permingeatite (Cu3SbSe4), (1 0 0) surface, film thickness 14.3 Å | DFT (r2SCAN) | density of states within about 0.2 eV of the Fermi energy 0.539 states/eV per atom
CsRbSCl6 [#216], Ga dopant on a S site (GaS), 1 in every 4 substituted | DFT (PBEsol) | substitution energy -2.7 eV